Computed values

the Bi₄PO₄Cl (010) surface (C2/m, No. 12) (3.8 Å thick layer) was studied in DFT (PBEsol), where its mean nearest-neighbour (NN) spacing equals 2.236 Å, its slab thickness d between the centres of the outermost atoms equals 2.191 Å and its closest atom–atom distance equals 2.053 Å.